Simulation summary

Nd2Ni2In (space group I41/amd) by DFT (r2SCAN) → incompressibility 75 GPa
Cu9Sn8Bi3 (space group R-3m) by r²SCAN+rVV10 → incompressibility 84 GPa
KSc3Zr2Os2Ir2Au2 (space group P4/mmm) by DFT (PBEsol) → incompressibility 110 GPa
Na2MgPt3 (space group P63/mmc) by DFT (r2SCAN) → incompressibility 98 GPa
TiV5W3Ag (space group P4/nmm) by DFT (PBEsol) → incompressibility 201 GPa
LaInSb (space group P4/nmm) by DFT (PBEsol) → incompressibility 51 GPa
Ca2ThIr2 (space group I4/mmm) by DFT (r2SCAN) → incompressibility 49 GPa
Heusler Ni2TaAl by DFT (r2SCAN) → incompressibility 211 GPa